Calculated properties

| Compound | Space group | Functional | Result |
|---|---|---|---|
| orthorhombic SrAg₂PbSe₄ | I222 | r²SCAN+rVV10 | E_form -0.69 eV/atom |
| orthorhombic Nb₃HTe₂ | Imm2 | r²SCAN+rVV10 | ωp (maximum over directions) 4.11 eV; ħω_p,max − ħω_p,min 2.69 eV |